Formula	Symmetry	Case	Method	Result
ZrCu9Zn2	C2/m	neutral Cu vacancy (site 2 of 3), 36-atom cell	hybrid DFT (HSE06)	DOS within ~0.4 eV of E_F 0.389 states/eV per atom
Hf2S3Se	-	Te substitutional on Se in a sheet, 1 in 6	MS0	EA 5.14 eV